DFT results

[RPBE] a Si dangling bond (backed by three C) near the interface of SiO2 on the polar faces of 4H-SiC (model 3), 0.6 Å into the 4H-SiC from interface 1, the Si face, (0001), of 4H-SiC against SiO2, total charge 0, reaction: Si• + HCl → Si-Cl + H (remark: one path at one site in one model; the released atom ends up bonded, not free; not checked against measurements): activation barrier in the forward direction = 0.56 eV, reverse barrier = 2.58 eV, energy change of the reaction (products minus reactants) = -2.02 eV